PdCu2Sb2 in P21/m / r2SCAN+rVV10 / net spin moment 0.0 Bohr magnetons per atom
Mg4N4Ta in No. 2 / DFT-r2SCAN / calculated direct band gap 0.74 eV
Ba4H7 in No. 194 / DFT-r2SCAN (remark: the magnetic order is undecided) / net spin moment 0.1 Bohr magnetons per atom
AgGePd3 in No. 129 / DFT-r2SCAN / formation energy -0.3 eV atom⁻¹